Calculated properties

hydroxylated MgO(111) substrate with 13.1 × 10¹⁴ bridging OH groups/cm², In atom (bonded to 3 C, and to O of the surface) of intact adsorbed InMe3, coverage 1.09 × 10¹⁴ cm⁻² by r2SCAN ΔSCF on r2SCAN+rVV10 geometries (remark: not checked against measurements) -> In 3d5/2 binding energy shift relative to In bonded to 3 C in gas-phase trimethylindium -3.24 eV, initial-state core-level binding-energy shift of In 3d5/2 relative to In bonded to 3 C in TMI gas -2.26 eV, ΔEFS, final-state In 3d5/2 shift relative to In with 3 C neighbours in free In(CH3)3 -0.98 eV